{"formula": "CuSi₄P₃", "sg": "Cc", "xc": "r2SCAN", "magnetic moment [μB per atom]": 0.00}
{"formula": "CsAu₃Se₂", "sg": "P3̄m1", "xc": "HSE06", "magnetic moment [μB per atom]": 0.00}